Calculated properties

Crystal & Space group & System & Functional & Average volume per atom [A^3/atom] \\
\hline
monoclinic Pb$_{2}$Ge$_{3}$C & Cm & - & HSE12s & 24 \\
A15 vanadium-gallium & Pm-3n & - & HISS & 13 \\
cubic Mg$_{2}$PtZn & Fm-3m & - & SCAN+rVV10 & 15 \\
RbLiCd3O4 & Cm & +0.5% uniaxial strain along [010] & MACE-MPA-0 (machine-learned potential) & 16 \\
orthorhombic Pt$_{4}$Ge & Cmmm & - & MACE-MPA-0 (machine-learned potential) & 17 \\
cubic HfAuCd$_{2}$ & F-43m & - & SevenNet-l3i5 (machine-learned potential) & 20 \\
tetragonal WPd$_{3}$In$_{2}$ & P4/mmm & - & AM05 & 16 \\
rhombohedral Ga$_{3}$Al$_{2}$P$_{4}$Bi & R3m & - & SOGGA & 22 \\